{"formula": "BaSrZrPbO6", "sg": "F-43m", "xc": "MACE-MPA-0 (machine-learned potential)", "remark": "without LO-TO splitting", "highest zone-center phonon [cm-1]": 738}
{"formula": "Zn3SeTe2", "sg": "Imm2", "xc": "TPSS", "formation energy [eV/atom]": -0.49}
{"formula": "Zr2CN", "sg": "P4/mmm", "xc": "PET-OMat-S (machine-learned potential)", "shear modulus (Hill average) [GPa]": 160.2, "Young's modulus (Hill average) [GPa]": 390.3, "elastic constant C11 [GPa]": 436.5, "elastic constant C12 [GPa]": 149.0, "elastic constant C13 [GPa]": 105.9, "elastic constant C33 [GPa]": 485.6}
{"formula": "Sc4InN5", "sg": "R-3m", "case": "-1% uniaxial strain along [11-20]", "xc": "LDA", "volume [Å³/atom]": 11.1}